Computed values

overall ALD reaction Ru(PF₃)₅(g) + 15 CH₃CH(CH₃)OH(g) → Ru(s) + 15 CH₃C(CH₃)O(g) + 5 PH₃(g) + 15 HF(g)
functional: CCSD(T) with measured sublimation enthalpies
298 K reaction enthalpy: 18.38 eV

reaction TaBr5(g) + 3/2 Si3H8(g) → TaSi2(s) + 5/2 SiBr2(g) + 6 H2(g)
functional: ωB97M(2) with measured sublimation enthalpies and rev-vdW-DF2's formation energy of the solid
remark: the same calculation in ωB97M-V missed its lab check
298 K reaction enthalpy: 1.38 eV